According to transition-state theory on optB88-vdW//r²SCAN+rVV10, tricarbonyl(trimethylenemethane)ruthenium adsorbed on a full inhibitor layer of hexafluoroacetylacetone (enol) (bound by Hhfac → C5HO2F6* + ½ H2; 2.7 per nm²), less one molecule per cell, on pristine Cu(111) (1.48 nm² supercell) (remark: not checked against measurements; the inhibitors move aside, over an unknown barrier; with estimated vibrations) has a base-10 logarithm of the rate constant for desorption of the intact molecule in s⁻¹ at 150 °C of 9.5, a base-10 logarithm of the rate constant for desorption of the intact molecule in s⁻¹ at 250 °C of 11.1 and a base-10 logarithm of the rate constant for desorption of the intact molecule in s⁻¹ at 350 °C of 12.2.

According to transition-state theory on HSE06-D3(BJ)//r²SCAN+rVV10, (cyclopentadienyl)tris(dimethylamido)hafnium adsorbed on a full inhibitor layer of 1-octanethiol (bound by OctSH + OH* → C8H17S* + H2O; 4.2 per nm²) on OH-terminated amorphous HfO2 (6.7 OH nm⁻²) (1.19 nm² supercell) (remark: not checked against measurements; one patch of a glass that a learned potential made; with estimated vibrations) has a base-10 logarithm of the rate constant for desorption of the intact molecule in s⁻¹ at 150 °C of 12.5.

At the transition-state theory on r²SCAN+rVV10 level, Mo(CO)6 adsorbed on a full inhibitor layer of hexafluoroacetylacetone (enol) (bound by Hhfac → C5HO2F6* + ½ H2; 2.8 per nm²) on bare TiN(100) (1.78 nm² cell) (remark: not checked against measurements; its electronic state is in doubt; with estimated vibrations) shows a base-10 logarithm of the rate constant for desorption of the intact molecule in s⁻¹ at 150 °C of 12.2.

At the transition-state theory on HSE06-D3(BJ)//r²SCAN+rVV10 level, H2 adsorbed on wurtzite CoO(0001) with 5.7 bridging OH per nm² (a model of cobalt's native oxide), carrying the product of O-H* + Mo(NtBu)2(NMe2)2 → O-Mo(NtBu)2(NMe2)* + HNMe2 (1.40 nm² supercell) (remark: not checked against measurements; the reference surface relaxed to a lower form) shows a base-10 logarithm of the rate constant for desorption of the intact molecule in s⁻¹ at 150 °C of 12.4, a base-10 logarithm of the rate constant for desorption of the intact molecule in s⁻¹ at 250 °C of 12.4, a base-10 logarithm of the rate constant for desorption of the intact molecule in s⁻¹ at 350 °C of 12.3 and a base-10 logarithm of the rate constant for desorption of the intact molecule in s⁻¹ at 450 °C of 12.3.

At the transition-state theory on optB88-vdW//r²SCAN+rVV10 level, H2 adsorbed on a full inhibitor layer of N,N-dimethylaniline (bound by PhNMe2 → C8H10N* + ½ H2; 2.0 per nm²) on bare W(110) (1.48 nm² cell) (remark: r2SCAN+rVV10 missed its lab check on layers' densities and losses) shows a base-10 logarithm of the rate constant for desorption of the intact molecule in s⁻¹ at 150 °C of 12.8, a base-10 logarithm of the rate constant for desorption of the intact molecule in s⁻¹ at 250 °C of 12.8, a base-10 logarithm of the rate constant for desorption of the intact molecule in s⁻¹ at 350 °C of 12.8 and a base-10 logarithm of the rate constant for desorption of the intact molecule in s⁻¹ at 450 °C of 12.7.

According to transition-state theory on rev-vdW-DF2//r²SCAN+rVV10, WOCl4 adsorbed on a full inhibitor layer of aniline (bound by aniline + OH* → C6H6N* + H2O; 4.5 per nm²), less one molecule per cell, on amorphous Al2O3 with 7.2 OH per nm² (1.11 nm² cell) (remark: not checked against measurements; one patch of a glass that a learned potential made; the slab has a lower form; with estimated vibrations) has a base-10 logarithm of the rate constant for desorption of the intact molecule in s⁻¹ at 250 °C of 12.4.

According to transition-state theory on optB88-vdW//r²SCAN+rVV10, tricarbonyl(trimethylenemethane)ruthenium adsorbed on a full inhibitor layer of acetic acid (bound by AcOH → C2H3O* + O* + ½ H2; 3.9 per nm²), less one molecule per cell, on bare Mo(110) (1.54 nm² cell) (remark: not checked against measurements; it binds more strongly between the inhibitors; rates may be too high at low temperature; with estimated vibrations) has a base-10 logarithm of the rate constant for desorption of the intact molecule in s⁻¹ at 150 °C of 11.8.

At the transition-state theory on rev-vdW-DF2//r²SCAN+rVV10 level, H2 adsorbed on a full inhibitor layer of butanethiol (bound by BuSH + OH* → C4H9S* + H2O; 4.1 per nm²) on amorphous MoO3 with 4.1 OH/nm² (model of the native oxide on Mo) (1.46 nm² supercell) (remark: r2SCAN+rVV10 missed its lab check on layers' densities and losses; one patch of a glass that a learned potential made) shows a base-10 logarithm of the rate constant for desorption of the intact molecule in s⁻¹ at 350 °C of 13.0 and a base-10 logarithm of the rate constant for desorption of the intact molecule in s⁻¹ at 450 °C of 12.9.

At the transition-state theory on HSE06-D3(BJ)//r²SCAN+rVV10 level, tricarbonyl(trimethylenemethane)ruthenium adsorbed on a full inhibitor layer of 1,3-diisopropylimidazol-2-ylidene (bound by IiPr + H* → C9H17N2*; 0.7 per nm²) on methylated amorphous SiO2 as a model for SiOCH, with 2.8 Si–CH3 nm⁻² and 1.4 OH nm⁻² (1.45 nm² supercell) (remark: not checked against measurements; one patch of a glass that a learned potential made; the slab may have a lower form; with estimated vibrations) shows a base-10 logarithm of the rate constant for desorption of the intact molecule in s⁻¹ at 150 °C of 11.4 and a base-10 logarithm of the rate constant for desorption of the intact molecule in s⁻¹ at 250 °C of 12.6.

According to transition-state theory on HSE06-D3(BJ)//r²SCAN+rVV10, Mo(CO)6 adsorbed on Ge(100)-(2×1):H with one H per dimer atom (1.28 nm² supercell) (remark: not checked against measurements) has a base-10 logarithm of the rate constant for desorption of the intact molecule in s⁻¹ at 150 °C of 10.9, a base-10 logarithm of the rate constant for desorption of the intact molecule in s⁻¹ at 250 °C of 12.0 and a base-10 logarithm of the rate constant for desorption of the intact molecule in s⁻¹ at 350 °C of 12.7.

At the transition-state theory on HSE06-D3(BJ)//r²SCAN+rVV10 level, H2 adsorbed on β-Si3N4(0001) with 6.0 OH and 6.0 NH per nm², carrying the product of O-H* + Ru(cymene)(chd) → O-Ru(cymene)(chd·H)* (1.50 nm² supercell) (remark: not checked against measurements; the slab has a lower form) shows a base-10 logarithm of the rate constant for desorption of the intact molecule in s⁻¹ at 150 °C of 12.9, a base-10 logarithm of the rate constant for desorption of the intact molecule in s⁻¹ at 250 °C of 13.0, a base-10 logarithm of the rate constant for desorption of the intact molecule in s⁻¹ at 350 °C of 13.0 and a base-10 logarithm of the rate constant for desorption of the intact molecule in s⁻¹ at 450 °C of 13.0.

According to transition-state theory on optB88-vdW//r²SCAN+rVV10, bis(ethylcyclopentadienyl)ruthenium adsorbed on a full inhibitor layer of imidazole (bound by imidazole → C3H3N2* + ½ H2; 4.4 per nm²) on pristine Ru(0001) (1.57 nm² supercell) (remark: not checked against measurements; with estimated vibrations) has a base-10 logarithm of the rate constant for desorption of the intact molecule in s⁻¹ at 150 °C of 8.2, a base-10 logarithm of the rate constant for desorption of the intact molecule in s⁻¹ at 250 °C of 10.1 and a base-10 logarithm of the rate constant for desorption of the intact molecule in s⁻¹ at 350 °C of 11.4.

At the transition-state theory on rev-vdW-DF2//r²SCAN+rVV10 level, H2 adsorbed on Si(100)-(2×1), with one H on each dimer atom, carrying the product of Mo(cht)(CO)3 → Mo(cht)(CO)2* + CO (1.18 nm² supercell) (remark: not checked against measurements) shows a base-10 logarithm of the rate constant for desorption of the intact molecule in s⁻¹ at 150 °C of 12.5, a base-10 logarithm of the rate constant for desorption of the intact molecule in s⁻¹ at 250 °C of 12.5, a base-10 logarithm of the rate constant for desorption of the intact molecule in s⁻¹ at 350 °C of 12.4 and a base-10 logarithm of the rate constant for desorption of the intact molecule in s⁻¹ at 450 °C of 12.4.

According to transition-state theory on optB88-vdW//r²SCAN+rVV10, H2 adsorbed on amorphous Ta2O5 surface with 4.7 OH groups per nm² after bis(tert-butylimido)bis(dimethylamido)molybdenum reacts with O-H* to form O-Mo(NtBu)2(NMe2)* and release dimethylamine (1.27 nm² supercell) (remark: not checked against measurements; one patch of a glass that a learned potential made; the reference surface relaxed to a lower form; the slab has a lower form) has a base-10 logarithm of the rate constant for desorption of the intact molecule in s⁻¹ at 150 °C of 12.9, a base-10 logarithm of the rate constant for desorption of the intact molecule in s⁻¹ at 250 °C of 12.9, a base-10 logarithm of the rate constant for desorption of the intact molecule in s⁻¹ at 350 °C of 12.9 and a base-10 logarithm of the rate constant for desorption of the intact molecule in s⁻¹ at 450 °C of 12.8.

According to transition-state theory on HSE06-D3(BJ)//r²SCAN+rVV10, tetrakis(dimethylamido)hafnium adsorbed on a full inhibitor layer of aniline (bound by aniline + OH* → C6H6N* + H2O; 4.9 per nm²), less one molecule per cell, on hydroxylated wurtzite ZnO(0001) (5.6 bridging OH/nm²) (1.44 nm² supercell) (remark: not checked against measurements; the polar slab has an unscreened field; with estimated vibrations) has a base-10 logarithm of the rate constant for desorption of the intact molecule in s⁻¹ at 150 °C of 11.5 and a base-10 logarithm of the rate constant for desorption of the intact molecule in s⁻¹ at 250 °C of 12.9.

At the transition-state theory on ωB97M-V//r²SCAN+rVV10 level, (tert-butyl)phosphine adsorbed on H/Si0.5Ge0.5(100)-(2×1) (two H per dimer, one on each atom) (1.22 nm² supercell) (remark: not checked against measurements; one random arrangement of the alloy) shows a base-10 logarithm of the rate constant for desorption of the intact molecule in s⁻¹ at 150 °C of 12.0 and a base-10 logarithm of the rate constant for desorption of the intact molecule in s⁻¹ at 250 °C of 12.8.

At the transition-state theory on r²SCAN+rVV10 level, Mo(CO)6 adsorbed on θ-phase TaN(0001) capped by one monolayer of NH in the next N positions (0.89 nm² supercell) (remark: not checked against measurements) shows a base-10 logarithm of the rate constant for desorption of the intact molecule in s⁻¹ at 150 °C of 12.3.

At the transition-state theory on optB88-vdW//r²SCAN+rVV10 level, Mo(CO)6 adsorbed on Co(0001), with a full layer of H in fcc hollows (0.84 nm² cell) (remark: not checked against measurements; another reaction may be faster) shows a base-10 logarithm of the rate constant for desorption of the intact molecule in s⁻¹ at 150 °C of 11.5, a base-10 logarithm of the rate constant for desorption of the intact molecule in s⁻¹ at 250 °C of 12.5 and a base-10 logarithm of the rate constant for desorption of the intact molecule in s⁻¹ at 350 °C of 13.1.